Computed values

- Rb2Li2SnO4 (space group C2/m): TM mean atomic volume 13.6 Å^3/atom
- Ta₂HfSi₆ (space group C222, orthorhombic): LDA mean density of states in a window of roughly ±0.2 eV centred on E_F 0.209 states/eV per atom
- Ba₈Sb₃P (space group Amm2, orthorhombic): TM (remark: doubtful: it includes the strain energy of another functional's geometry) alloy formation enthalpy from the I4/mmm parent compounds Ba₂Sb and Ba₂P 14.92 meV atom⁻¹
- PdIn₂F₆ (space group Fm-3m, cubic): SevenNet-l3i5 (machine-learned potential) elastic modulus C11 26.22 GPa, elastic modulus C12 10.57 GPa, elastic modulus C44 -1.91 GPa
- CaZnTa2N2O4 (space group I-42m): r²SCAN+D3(BJ) reciprocal of the direction-averaged inverse hole effective mass 0.412 mₑ, largest normal-mode wavenumber at the simulation cell's Brillouin-zone center 967.4 cm-1
- V4TiC4 (space group I4/m): HSE06 mean atomic volume 9.9 Å^3/atom
- Cs₂SnCl₂Br₂ (space group I4/mmm, tetragonal): r2SCAN density 3.638 g/cm³, avg. NN distance r_NN 3.073 Å, unit-cell edge length a 5.569 Å, c-axis length 18.11 Å, mean Sn-site bond distance (CN = 6) 2.845 Å
- CsRbLu₂O₄ (space group P-6m2, hexagonal): PBEsol elastic-constant Debye temperature T_D 329.7 K
- YSeO3F (space group P21/m), -1.5% uniaxial strain along [100]: r²SCAN+D3(BJ)-ATM energy relative to the unstrained structure 1.895 meV atom⁻¹, axial stress under uniaxial loading (tensile positive) -2.447 GPa
- MgCrO4 (space group Cmcm): DD-r²SCANH calculated minimum direct band gap 4.671 eV
- BAl₃Sb₄ (space group R3m, rhombohedral), pressure: 0.5 GPa: SCAN mean density of states in a window of roughly ±0.2 eV centred on E_F 0.031 states/eV per atom
- ZrNbMoN₃ (space group P-3m1, trigonal): SevenNet-l3i5 (machine-learned potential) formation energy -1.03 eV atom⁻¹
- HfIrAuIn (space group F-43m, cubic): r2SCAN formation energy -0.49 eV atom⁻¹
- Pb₄SnSe₃Te₂ (space group R3m, rhombohedral): optB88-vdW reciprocal of the direction-averaged inverse hole effective mass 0.126 mₑ
- Bi₂OTe₂ (space group Cmc2₁, orthorhombic): PET-OMat-S (machine-learned potential) lowest zone-center optical phonon frequency (negative if imaginary) 23.69 cm-1
- WSi (space group P4/nmm, tetragonal): HSE06 mean density of states in a window of roughly ±0.2 eV centred on E_F 0.196 states/eV per atom, average electron speed at the Fermi level 5.157 10⁵ m/s